With r²SCAN, we obtain for Ag₂Ga₄Al [R-3m, rhombohedral] a states at the Fermi level of 0.24 per eV per atom.

With r²SCAN, we obtain for Ti₅TaRu₄ [P4/mmm, tetragonal] a states at the Fermi level of 0.48 per eV per atom.

Calculations on Y₂IrAl₈ [P4/mmm, tetragonal] with r²SCAN yield a states at the Fermi level of 0.26 per eV per atom.

Calculations on Sr₃Zn₂Al₂ [Pbcm, orthorhombic] with r²SCAN yield a states at the Fermi level of 0.37 per eV per atom.

Calculations on MoIrPt₂ [Pmm2, orthorhombic] with r²SCAN yield a states at the Fermi level of 0.67 per eV per atom.

With r²SCAN, we obtain for Cu₃Cr₈GeS₁₆ [R3m, rhombohedral] a states at the Fermi level of 0.29 per eV per atom.

With r²SCAN, we obtain for Hf₂ZrB₆ [P6/mmm, hexagonal] a states at the Fermi level of 0.090 per eV per atom.

With r²SCAN, we obtain for CoNi₃As₂ [Ibam, orthorhombic] a states at the Fermi level of 0.54 per eV per atom.

Calculations on NiRuAl₂ [P4/mmm, tetragonal] with r²SCAN yield a states at the Fermi level of 0.19 per eV per atom.

Calculations on ScMgCuAg [F-43m, cubic] with r²SCAN yield a states at the Fermi level of 0.59 per eV per atom.

With r²SCAN, we obtain for La₅ZnGa₄ [P4/mmm, tetragonal] a states at the Fermi level of 0.76 per eV per atom.

Calculations on Ta₃Te₂Se₄ [P-6m2, hexagonal] with r2SCAN+rVV10 yield a states at the Fermi level of 0.47 per eV per atom.

With r2SCAN+rVV10, we obtain for Zr2TiTe6 [C2/m] a states at the Fermi level of 0.29 per eV per atom.

Calculations on Y₃Ni₄Zn₂ [C2/m, monoclinic] with r²SCAN yield a states at the Fermi level of 0.63 per eV per atom.

Calculations on Pt₃Si₂ [Cmcm, orthorhombic] with r²SCAN yield a states at the Fermi level of 0.30 per eV per atom.

Calculations on CoNi₃Zn [P2₁/m, monoclinic] with r²SCAN yield a states at the Fermi level of 0.91 per eV per atom.